Calculated properties

We ran r2SCAN's bands fitted to HSE06's (with spin-orbit coupling) on stannite CZSiS (temperature: 600, bands: hse06, doping: 21) and found that its signed HSE06+SOC energy gap of the underlying bands (negative = overlap) is 2.52 eV.

We ran r2SCAN's bands fitted to HSE06's (with spin-orbit coupling) on Sn3Ge (space group I-42d) (temperature: 300, bands: hse06, doping: 20) and found that its signed HSE06+SOC energy gap of the underlying bands (negative = overlap) is 0.02 eV.

We ran r2SCAN's bands fitted to HSE06's (with spin-orbit coupling) on CaTe2 (space group Pa-3) (temperature: 600, bands: hse06, doping: 21) and found that its signed HSE06+SOC energy gap of the underlying bands (negative = overlap) is 2.46 eV.